First-principles data

Q: What does PBEsol give for the titanium bismuth ruthenium oxide TiBiRu2O6 in R3, No. 146?
A: The enthalpy of formation is -1.47 eV/atom.

Task: estimate the r²SCAN result for ordered InTe0.75S0.25 in Cmmm, No. 65 (remark: doubtful: it includes the strain energy of another functional's geometry).
Answer: enthalpy of formation -0.41 eV/atom